With PBEsol ΔSCF on r²SCAN+rVV10 geometries, we obtain for a surface O atom (bonded to H and Hf, and to Si of the adsorbate; 0.2 Å above the adsorbate-free surface's top heavy atom) beside intact adsorbed SiF2 on hydroxylated monoclinic HfO2(-111), with 2.3 terminal OH and 2.3 bridging OH per nm² (coverage 0.76 per nm²) (remark: its lab check passed, but had no case like this) a BE(O 1s) relative to E_vac of the surface prior to adsorption (single-line experimental calibration) of 538.17 eV and a binding energy offset of the oxygen 1s photoemission peak from the substrate's own peak of 2.82 eV. Calculations on a surface O atom (bonded to 3 Zr, and to Al of the adsorbate; 0.9 Å below the adsorbate-free surface's top heavy atom) beside intact adsorbed AlMe2Cl on hydroxylated monoclinic ZrO2(-111), with 4.5 bridging OH per nm² (coverage 0.75 per nm²) with PBEsol ΔSCF on r²SCAN+rVV10 geometries (remark: its lab check passed, but had no case like this; partly dissociated, with a bond stretched by over 18%; a bond of the surface opens) yield a BE(O 1s) relative to E_vac of the surface prior to adsorption (single-line experimental calibration) of 535.12 eV and a binding energy offset of the oxygen 1s photoemission peak from the substrate's own peak of 0.29 eV. Calculations on an O atom (in a molecule with no bond to the surface; bonded to C and Si; accepting an H bond from O; one of 3 alike) of intact adsorbed SiMe(OMe)3 on silanol-terminated SiO2 (α-cristobalite, (101) face) with 4.9 single ≡Si–OH sites per nm² (0.61 nm⁻² coverage) with r²SCAN ΔSCF on r²SCAN+rVV10 geometries (remark: its lab check passed, but had no case like this) yield a BE(O 1s) relative to E_vac of the surface prior to adsorption (single-line experimental calibration) of 538.65 eV, a binding energy offset of the oxygen 1s photoemission peak from the substrate's own peak of 0.68 eV, an O 1s core-level shift excluding final-state screening, relative to the same line of the substrate of 0.61 eV and a final-state contribution to the O 1s core-level shift relative to the substrate peak of 0.07 eV. With PBEsol ΔSCF on r²SCAN+rVV10 geometries, we obtain for an O atom (in C4H10AlO; bonded to C and Al, and to Ga of the surface) of reacted AlMe2(OiPr) (split into C4H10AlO (on Ga and O) and CH3 (on Ga)) on pristine β-Ga2O3(010) (0.73 nm⁻² coverage) (remark: its lab check passed, but had no case like this; the surface is metastable, as it has a lower form; other products may be lower) a BE(O 1s) relative to E_vac of the surface prior to adsorption (single-line experimental calibration) of 537.46 eV and a binding energy offset of the oxygen 1s photoemission peak from the substrate's own peak of 1.04 eV. Calculations on an O atom (in C2H5O; bonded to C, and to 3 Ti of the surface) of reacted EtOH (split into C2H5O (on Ti) and H (on Ti)) on pristine titanium (0001) substrate (0.84 nm⁻² coverage) with r²SCAN ΔSCF on r²SCAN+rVV10 geometries (remark: its lab check passed, but had no case like this; other products may be lower) yield an O 1s core-level binding energy (CLBE, Fermi-level reference, aligned to one measured peak) of 532.33 eV. Calculations on an O atom (bonded to C, and to 2 Mo of the surface; one of 2 alike) of intact adsorbed dicobalt hexacarbonyl tert-butylacetylene on pristine molybdenum (110) substrate (0.65 nm⁻² coverage) with RPBE ΔSCF on r²SCAN+rVV10 geometries (remark: its lab check passed, but had no case like this; partly dissociated, with a bond stretched by over 18%) yield an O 1s core-level binding energy (CLBE, Fermi-level reference, aligned to one measured peak) of 531.30 eV. With HSE06 ΔSCF on r²SCAN+rVV10 geometries, we obtain for an O atom (bonded to N of the surface) of reacted O3 (split into H2NO (with NH2 from the slab, with no bond to the surface) and O2 (on Ga)) on GaN(10-10) slab with each top Ga terminated by a single NH2 and each top N by a single H (1.01 nm⁻² coverage) (remark: its lab check passed, but had no case like this; other products may be lower; less sure, as electrons probably drifted into a level that the hole pulls down) a BE(O 1s) relative to E_vac of the surface prior to adsorption (single-line experimental calibration) of 537.23 eV. With PBEsol ΔSCF on r²SCAN+rVV10 geometries, we obtain for an O atom (bonded to C; one of 5 alike) of intact adsorbed Cr(CO)6 on bare NiSi(010), in the setting Pnma, whose b is the shortest axis (coverage 0.89 per nm²) (remark: its lab check passed, but had no case like this; the thin slab distorts; the surface is metastable, as it has a lower form; at best metastable, as a reacted form is lower) an O 1s core-level binding energy (CLBE, Fermi-level reference, aligned to one measured peak) of 532.80 eV. With r²SCAN ΔSCF on r²SCAN+rVV10 geometries, we obtain for an O atom (in C3CoNO4; bonded to N) of reacted Co(CO)3(NO) (split into C2CoNO3 (on Ir) and CO (on Ir and O)) on Ir(111), with a quarter layer of O in fcc hollows (2×2) (coverage 0.98 per nm²) (remark: its lab check passed, but had no case like this; other products may be lower) an O 1s core-level binding energy (CLBE, Fermi-level reference, aligned to one measured peak) of 531.01 eV. Calculations on a surface O atom (bonded to H and 2 Al, and to Al of the adsorbate; 0.1 Å above the adsorbate-free surface's top heavy atom) beside the adsorbed product of the step O-H* + O-AlMe(OiPr)* → (O)2Al(OiPr)* + CH4 (earlier: AlMe2(OiPr) monomer binds at O-H and loses Me as CH4) on hydroxylated α-Al2O3(0001), with 15.3 bridging OH per nm² (coverage 0.73 per nm²) with HSE06 ΔSCF on r²SCAN+rVV10 geometries (remark: its lab check passed, but had no case like this; the product may have lower forms) yield a BE(O 1s) relative to E_vac of the surface prior to adsorption (single-line experimental calibration) of 537.06 eV and a binding energy offset of the oxygen 1s photoemission peak from the substrate's own peak of 2.91 eV. Calculations on a surface O atom (bonded to 3 Cu, and to Zn of the adsorbate; 0.3 Å below the adsorbate-free surface's top heavy atom) beside reacted ZnEt2 (split into C2H5Zn (on Cu and O) and C2H5O (with O from the slab, with no bond to the surface)) on pristine Cu2O (111) facet (0.81 nm⁻² coverage) with r²SCAN ΔSCF on r²SCAN+rVV10 geometries (remark: its lab check passed, but had no case like this; another termination may be more stable; the surface is metastable, as it has a lower form; includes a rearrangement of the slab; other products may be lower) yield a BE(O 1s) relative to E_vac of the surface prior to adsorption (single-line experimental calibration) of 535.52 eV, a binding energy offset of the oxygen 1s photoemission peak from the substrate's own peak of -0.21 eV, an O 1s core-level shift excluding final-state screening, relative to the same line of the substrate of -0.28 eV and a final-state contribution to the O 1s core-level shift relative to the substrate peak of 0.07 eV. With r²SCAN ΔSCF on r²SCAN+rVV10 geometries, we obtain for an O atom (in a molecule with no bond to the surface; bonded to C; accepting an H bond from N) of intact adsorbed tBuCOOH on β-Si3N4(0001) (6.0 NH2/nm², 6.0 NH/nm²) (0.67 nm⁻² coverage) (remark: its lab check passed, but had no case like this) a BE(O 1s) relative to E_vac of the surface prior to adsorption (single-line experimental calibration) of 535.64 eV. Calculations on an O atom (bonded to H and C; donating an H bond to O) of intact adsorbed CF3COOH on pristine anatase TiO2(101) (0.86 nm⁻² coverage) with r²SCAN ΔSCF on r²SCAN+rVV10 geometries (remark: its lab check passed, but had no case like this) yield a BE(O 1s) relative to E_vac of the surface prior to adsorption (single-line experimental calibration) of 539.09 eV, a binding energy offset of the oxygen 1s photoemission peak from the substrate's own peak of 3.51 eV, an O 1s core-level shift excluding final-state screening, relative to the same line of the substrate of 1.57 eV and a final-state contribution to the O 1s core-level shift relative to the substrate peak of 1.94 eV. With PBEsol ΔSCF on r²SCAN+rVV10 geometries, we obtain for a surface O atom (bonded to H and Zn, and to Ta of the adsorbate; donating an H bond to O; 0.4 Å above the adsorbate-free surface's top heavy atom) beside the adsorbed product of the step O-H* + Ta(NMe2)5 → O-Ta(NMe2)4* + HNMe2 on hydroxyl-terminated wurtzite ZnO(0001) with bridging OH at a surface density of 5.6 nm⁻² (0.92 nm⁻² coverage) (remark: its lab check passed, but had no case like this; the slab has an unscreened polarization field; the slab's own field lowers the top's lines by roughly 0.2 eV against the substrate's; the product may have lower forms) a BE(O 1s) relative to E_vac of the surface prior to adsorption (single-line experimental calibration) of 534.01 eV and a binding energy offset of the oxygen 1s photoemission peak from the substrate's own peak of 0.49 eV. With r²SCAN ΔSCF on r²SCAN+rVV10 geometries, we obtain for an O atom (in OH; bonded to H, and to 3 Ag of the surface) of the adsorbed product of the step H2O → OH* + H* (H2O dissociates at a bond to H) on pristine silver (111) substrate (0.87 nm⁻² coverage) (remark: the product may have lower forms) an O 1s core-level binding energy (CLBE, Fermi-level reference, aligned to one measured peak) of 530.17 eV. With r²SCAN ΔSCF on r²SCAN+rVV10 geometries, we obtain for an O atom (bonded to C, and to 2 W of the surface; one of 2 alike) of intact adsorbed W(CO)6 on pristine tungsten (110) substrate (0.88 nm⁻² coverage) (remark: its lab check passed, but had no case like this; partly dissociated, with a bond stretched by over 18%; at best metastable, as a reacted form is lower) an O 1s core-level binding energy (CLBE, Fermi-level reference, aligned to one measured peak) of 531.23 eV. Calculations on an O atom (in C4H12O4Ti; bonded to C and Ti, and to Si of the surface) of reacted Ti(OMe)4 (turned into C4H13O5Ti (with OH from the slab, on Si)) on Si(100)-2×1 surface saturated with H–Si–Si–OH dimers, all oriented the same way within a row (0.85 nm⁻² coverage) with r²SCAN ΔSCF on r²SCAN+rVV10 geometries (remark: its lab check passed, but had no case like this; the surface is metastable, as it has a lower form; other products may be lower) yield a BE(O 1s) relative to E_vac of the surface prior to adsorption (single-line experimental calibration) of 537.02 eV. With r²SCAN ΔSCF on r²SCAN+rVV10 geometries, we obtain for an O atom (in CH3O3S; bonded to S, and to Sn of the surface) of the adsorbed product of the step OH* + MeSO3H → O3SMe* + H2O on hydroxylated rutile SnO2(110) with terminal OH groups at 4.7 per nm² and bridging OH groups at 4.7 per nm² (0.78 nm⁻² coverage) (remark: its lab check passed, but had no case like this; the product may have lower forms) a BE(O 1s) relative to E_vac of the surface prior to adsorption (single-line experimental calibration) of 537.38 eV, a binding energy offset of the oxygen 1s photoemission peak from the substrate's own peak of 1.38 eV, an O 1s core-level shift excluding final-state screening, relative to the same line of the substrate of 0.25 eV and a final-state contribution to the O 1s core-level shift relative to the substrate peak of 1.13 eV. Calculations on an O atom (in C6O5W; bonded to C; 5.1 Å above the adsorbate-free surface's top heavy atom) of reacted W(CO)6 (split into C6O5W (on Al and N) and O (on Al)) on pristine AlN (10-10) facet (1.08 nm⁻² coverage) with PBEsol ΔSCF on r²SCAN+rVV10 geometries (remark: its lab check passed, but had no case like this; other products may be lower; less sure, as electrons probably drifted into a level that the hole pulls down) yield a BE(O 1s) relative to E_vac of the surface prior to adsorption (single-line experimental calibration) of 538.67 eV. Calculations on a surface O atom (bonded to 2 Ta, and to Zr of the adsorbate; 2.6 Å below the adsorbate-free surface's top heavy atom) beside the adsorbed product of the step O-Zr(NMe2)3* + H2O → O-Zr(NMe2)2(OH)* + HNMe2 (earlier: Zr(NMe2)4 binds at O-H and loses NMe2 as HNMe2) on amorphous Ta2O5 with 4.7 OH groups/nm² (0.79 nm⁻² coverage) with r²SCAN ΔSCF on r²SCAN+rVV10 geometries (remark: its lab check passed, but had no case like this; one small patch, and a learned potential made the glass; the surface is metastable, as it has a lower form; one NMe2 had taken a further hydrogen beforehand, which the equation doesn't show; the product may have lower forms) yield a BE(O 1s) relative to E_vac of the surface prior to adsorption (single-line experimental calibration) of 535.61 eV, a binding energy offset of the oxygen 1s photoemission peak from the substrate's own peak of 0.38 eV, an O 1s core-level shift excluding final-state screening, relative to the same line of the substrate of 0.32 eV and a final-state contribution to the O 1s core-level shift relative to the substrate peak of 0.06 eV. Calculations on an O atom (bonded to C and Si, and to Cu of the surface; one of 2 alike) of intact adsorbed SiMe2(OMe)2 on pristine copper (111) substrate (1.14 nm⁻² coverage) with RPBE ΔSCF on r²SCAN+rVV10 geometries (remark: its lab check passed, but had no case like this; the hole is probably overscreened in this small cell) yield an O 1s core-level binding energy (CLBE, Fermi-level reference, aligned to one measured peak) of 532.80 eV. With r²SCAN ΔSCF on r²SCAN+rVV10 geometries, we obtain for an O atom (bonded to C and Ti, and to Si of the surface; one of 3 alike) of intact adsorbed Ti(OMe)4 on pristine CoSi2(111) terminated by a complete Si–Co–Si triple layer (0.91 nm⁻² coverage) (remark: its lab check passed, but had no case like this) an O 1s core-level binding energy (CLBE, Fermi-level reference, aligned to one measured peak) of 532.83 eV. Calculations on a surface O atom (bonded to 3 In, and to Hf of the adsorbate; 0.4 Å below the adsorbate-free surface's top heavy atom) beside intact adsorbed Hf(NMe2)4 on clean (111) facet of bixbyite-structured In2O3 (0.56 nm⁻² coverage) with HSE06 ΔSCF on r²SCAN+rVV10 geometries (remark: its lab check passed, but had no case like this) yield a BE(O 1s) relative to E_vac of the surface prior to adsorption (single-line experimental calibration) of 535.09 eV and a binding energy offset of the oxygen 1s photoemission peak from the substrate's own peak of 0.18 eV. Calculations on an O atom (bonded to H and C) of intact adsorbed CF3COOH on unpassivated germanium (100) in the p(2×2) tilted-dimer structure (0.78 nm⁻² coverage) with r²SCAN ΔSCF on r²SCAN+rVV10 geometries yield a BE(O 1s) relative to E_vac of the surface prior to adsorption (single-line experimental calibration) of 537.44 eV.